Calculated properties

crystal & space group & functional & result \\
\hline
La$_{2}$YAlO & P4/mmm, No. 123 & r2SCAN meta-GGA & ε$_{2}$^inter(0.5 eV) 14; ε$_{2}$^inter(0.75 eV) 31; ε$_{2}$^inter(1 eV) 26; ε$_{2}$^inter(1.25 eV) 25; ε$_{2}$^inter(1.5 eV) 34; ε$_{2}$^inter(2 eV) 19 \\
Li$_{4}$CdGe$_{2}$S$_{7}$ & Cc, No. 9 & r2SCAN meta-GGA & avg. Bader charge (Li) 0.89 e; avg. Bader charge (Cd) 0.96 e; avg. Bader charge (Ge) 1.46 e; avg. Bader charge (S) -1.06 e \\
FeSb2F8 & P-1 & r2SCAN+U+rVV10 & avg. Bader charge (Fe) 1.63 e; avg. Bader charge (Sb) 2.26 e; avg. Bader charge (F) -0.77 e \\
Y$_{2}$MgSe & R$\bar{3}$m, No. 166 & r2SCAN+rVV10 & number of 4d electrons per yttrium atom in filled states 2.3; occupied Y 4d band centre relative to E$_{F}$ -1.94 eV; number of 4p electrons per selenium atom in filled states 4.5; occupied Se 4p band centre relative to E$_{F}$ -4.86 eV \\
Lu$_{2}$MoO$_{6}$ & I$\bar{4}$2m, No. 121 & HSE06 hybrid DFT & calculated band gap 4.86 eV \\
HfPd5 & Cmmm & r2SCAN meta-GGA & ħω_p 4.18 eV; Fermi-surface rms average of v$_{F}$ 6.16 ×10⁵ m/s; resistivity–mean free path product (ρλ) 18.4 ×10⁻¹⁶ Ω m²; smallest principal plasma frequency 3.86 eV; ω$_{p}$,max 4.39 eV; ρ × λ (best axis) 17.2 ×10⁻¹⁶ Ω m² \\
In$_{2}$BiTe & R$\bar{3}$m, No. 166 & r2SCAN+rVV10 & ħω_p 5.86 eV; Fermi-surface rms average of v$_{F}$ 10.5 ×10⁵ m/s; resistivity–mean free path product (ρλ) 16.2 ×10⁻¹⁶ Ω m²; smallest principal plasma frequency 5.85 eV; ω$_{p}$,max 5.86 eV; ρ × λ (best axis) 15.5 ×10⁻¹⁶ Ω m² \\
Cs$_{3}$AlGe$_{2}$O$_{7}$ & C2/c, No. 15 & r2SCAN shifted to the HSE06 gap & direct-transition absorption onset at α = 1 × 10⁴ cm⁻¹ 5.62 eV; calculated absorption edge offset above E$_{g}$ 0.32 eV; direct-transition absorption onset at α = 10 × 10⁴ cm⁻¹ 6.77 eV; direct optical absorption coefficient α at λ = 589 nm 0.00 per μm; photovoltaic efficiency limit of a 0.5 μm film from direct optical transitions 0.0 % \\
Ag2Ga2TeS3 & C2 & r2SCAN meta-GGA & hole effective mass m$_{h}$* at 30° from the (001) normal 0.40 mₑ; b-axis hole effective mass 1.1 mₑ; hole effective mass at 30 degrees from the crystallographic a direction 2.0 mₑ \\
YCo$_{3}$Ni$_{2}$ & P6/mmm, No. 191 & r2SCAN meta-GGA & real part of the relative permittivity at 633 nm -5.9; imaginary part of the dielectric function at 633 nm 23 \\
TlSbO$_{3}$ & P6$_{3}$22, No. 182 & r2SCAN+rVV10 & avg. Bader charge (Tl) 0.77 e; avg. Bader charge (Sb) 3.03 e; avg. Bader charge (O) -1.27 e \\
La$_{2}$Hf$_{2}$O$_{5}$Te$_{2}$ & I4/mmm, No. 139 & r2SCAN shifted to the HSE06 gap + SOC & refractive index perpendicular to the c axis at 589 nm 2.76; real part of the refractive index for E ∥ c at 589 nm 2.63 \\
Ca$_{4}$Pd$_{3}$Ag$_{2}$ & C2/m, No. 12 & r2SCAN meta-GGA & reflectivity at 450 nm 42 %; reflectivity at 550 nm 56 %; reflectivity at 633 nm 61 %; reflectivity at 650 nm 61 % \\
C10H5BrCl2N2 & P21 & r2SCAN+rVV10 & stiffness matrix element C$_{11}$ 30.2 GPa; stiffness matrix element C$_{12}$ 7.5 GPa; stiffness matrix element C$_{13}$ 6.9 GPa; stiffness matrix element C$_{22}$ 19.7 GPa; stiffness matrix element C$_{23}$ 6.4 GPa; stiffness matrix element C$_{33}$ 26.7 GPa \\
Y$_{2}$CoSn$_{3}$ & Cm, No. 8 & r2SCAN meta-GGA & ħω_p 1.97 eV; Fermi-surface rms average of v$_{F}$ 2.61 ×10⁵ m/s; resistivity–mean free path product (ρλ) 35.8 ×10⁻¹⁶ Ω m²; smallest principal plasma frequency 1.76 eV; ω$_{p}$,max 2.33 eV; ρ × λ (best axis) 26.9 ×10⁻¹⁶ Ω m² \\
URb$_{2}$F$_{8}$ & #44 & r2SCAN + SOC & E$_{g}$ (r2SCAN+SOC) 2.69 eV \\